[PET-OMat-S (machine-learned potential)] Pd8CuCo (space group #65): softest optical mode frequency at q = 0 (negative if unstable) = 83.39 1/cm
[rigid-ion Morse (force field)] LiZn2ScO4 (space group I-42m): compression modulus = 120 GPa
[MN15] Cd3Mg2S5 (space group #160), biaxially strained by +1.5% in the (0001) plane: calculated Eg (direct) = 3.992 eV
[HISS] AlIn4N5 (space group #44): hole effective mass (harmonic mean over directions) = 0.780 m0